[r²SCAN ΔSCF on r²SCAN+rVV10 geometries] F-terminated amorphous Al2O3 (7.2 F nm⁻²), surface Al atom (bonded to 4 O; 2.7 Å below the surface's top heavy atom) (remark: its lab check passed, but had no case like this; one small patch, and a learned potential made the glass; the surface is metastable, as it has a lower form; its calibration, in a metal, may not carry over): Al 2p3/2 core-electron binding energy (CEBE) relative to vacuum after calibration to a single measured line = 81.53 eV
[RPBE ΔSCF on r²SCAN+rVV10 geometries] clean NiAl(110), surface Al atom (bonded to 6 Ni and 2 Al, and to F of the adsorbate; 0.1 Å above the adsorbate-free surface's top heavy atom) beside reacted hexafluorobutadiene (split into 2 × F (on Al) and C4F4 (on Al and Ni)), surface coverage 1.08 nm⁻² (remark: its lab check passed, but had no case like this; its calibration, in a metal, may not carry over; other products may be lower): binding energy Eb of the aluminum 2p3/2 level with respect to the Fermi energy after calibration to one experimental line = 72.88 eV
[PBEsol ΔSCF on r²SCAN+rVV10 geometries] clean Al(111), surface Al atom (bonded to 8 Al, and to Si of the adsorbate; level with the adsorbate-free surface's top heavy atom) beside the adsorbed product of the step SiMe3* → SiMe2* + Me* (earlier: SiMe3(NMe2) dissociates at its bond to NMe2), surface coverage 0.91 nm⁻² (remark: its lab check passed, but had no case like this; the product may have lower forms): binding energy Eb of the aluminum 2p3/2 level with respect to the Fermi energy after calibration to one experimental line = 72.70 eV, Al 2p3/2 relative binding energy (substrate line set to zero) = 0.06 eV
[PBEsol ΔSCF on r²SCAN+rVV10 geometries] clean AlN(10-10), surface Al atom (bonded to 3 N, and to O of the adsorbate; 0.1 Å above the adsorbate-free surface's top heavy atom; one of 2 alike) beside reacted acetylacetone (enol) (split into C5H7O2 (on Al and N) and H (on N)), surface coverage 1.08 nm⁻² (remark: its lab check passed, but had no case like this; its calibration, in a metal, may not carry over; other products may be lower): Al 2p3/2 binding energy (referenced to the vacuum level of the adsorbate-free surface, calibrated to one measured line) = 77.94 eV